Calculated properties

[r2SCAN + spin-orbit coupling] Al5HfMnNi (space group I4mm): orbital moment of Hf for c-axis magnetisation = 0.006 Bohr magnetons, orbital moment of Mn for c-axis magnetisation = 0.028 Bohr magnetons, μ_orb of Hf (spins ∥ a) = 0.005 Bohr magnetons, μ_orb of Mn (spins ∥ a) = 0.030 Bohr magnetons
[r²SCAN] CeOsSi3 (space group I4mm), Mössbauer signal from 189Os nuclei: quadrupole coupling eQV_zz at the Os site = -7.97 mm/s, principal component of the electric field gradient at the osmium site = -11.2 ×10²¹ V/m², quadrupole asymmetry parameter for osmium = 0.00
[HSE06 + spin-orbit coupling] Ba5Sn3 (space group I4/mcm): intrinsic thermopower at 300 K with a scattering rate proportional to the density of states = 4 μV/K
[r²SCAN] AlAuNbTi (space group Pmmm), Mössbauer signal from 197Au nuclei: Au Mössbauer ΔEQ = -2.61 mm/s, principal component of the electric field gradient at the gold site = -22.0 ×10²¹ V/m², quadrupole asymmetry parameter for gold = 0.86
[r²SCAN] HgO6TeZn2 (space group C2/c): principal component of the electric field gradient at the mercury site = -31.1 ×10²¹ V/m², quadrupole asymmetry parameter for mercury = 0.93, magnitude of the Hg quadrupole coupling constant = 291 MHz, highest zero-field quadrupole resonance frequency of the Hg nuclei = 165 MHz
[r2SCAN+rVV10] BaN (space group P-1): resistivity–mean free path product along the worst axis = 201 ×10⁻¹⁶ Ω m²
[r²SCAN] AuMn2N (space group P63/mmc): principal component of the electric field gradient at the gold site = -6.50 ×10²¹ V/m², quadrupole asymmetry parameter for gold = 0.88
[r2SCAN+U shifted to the HSE06 gap] Mn3O2F4 (space group P-1): α_dir(589 nm) = 21 per μm